Calculated properties

Q: What does hybrid DFT (HSE06) give for an Ir_{Al} center in wurtzite AlN (charge 0, spin 1, about C3v symmetry, nucleus: N with 3 Al at 1.85 to 1.88 Å and 1 Ir at 2.07 Å, 2.07 Å from the atom with the most spin, mean of 3 alike)?
A: The ¹⁴N HFC principal value Aii (lowest in magnitude) is 1.90 MHz, the nitrogen-14 hyperfine interaction tensor eigenvalue with the middle absolute value is 6.94 MHz, the principal ¹⁴N hyperfine coupling constant of largest magnitude is 10.2 MHz and the core contribution to A_iso(¹⁴N) is -3.77 MHz.

Q: What does hybrid DFT (HSE06) give for the Li_{Ga}-N_{O} complex in beta-Ga2O3 (charge 0, spin 1/2, on the O site with 3 Ga at a mean 1.91 Å and the Ga site with 6 O at a mean 2.00 Å, about C1 symmetry, nucleus: N with 1 O at 1.36 Å and 2 Ga at 1.94 to 2.11 Å, part of the defect and with the most spin)?
A: The ¹⁴N HFC principal value Aii (lowest in magnitude) is 0.61 MHz, the nitrogen-14 hyperfine interaction tensor eigenvalue with the middle absolute value is -2.14 MHz, the principal ¹⁴N hyperfine coupling constant of largest magnitude is 113 MHz and the core contribution to A_iso(¹⁴N) is -37.8 MHz.

Task: estimate the hybrid DFT (HSE06) result for C on N's site next to Mg on B's site in BN (space group F-43m) (charge -1, spin 1/2, about C3v symmetry, nucleus: N with 3 B at 1.50 Å and 1 Mg at 1.83 Å, 3.04 Å from the atom with the most spin, mean of 3 alike).
Answer: ¹⁴N HFC principal value Aii (lowest in magnitude) 1.17 MHz, nitrogen-14 hyperfine interaction tensor eigenvalue with the middle absolute value 1.18 MHz, principal ¹⁴N hyperfine coupling constant of largest magnitude 3.94 MHz and core contribution to A_iso(¹⁴N) -0.72 MHz

Task: estimate the hybrid DFT (HSE06) result for N on P's site next to O on P's site in zinc-blende InP (space group F-43m) (charge 0, spin 1/2, about Cs symmetry, nucleus: N with 4 In at 2.23 to 2.25 Å, part of the defect, 2.25 Å from the atom with the most spin).
Answer: ¹⁴N HFC principal value Aii (lowest in magnitude) 43.8 MHz, nitrogen-14 hyperfine interaction tensor eigenvalue with the middle absolute value 44.0 MHz, principal ¹⁴N hyperfine coupling constant of largest magnitude 54.6 MHz and core contribution to A_iso(¹⁴N) -2.99 MHz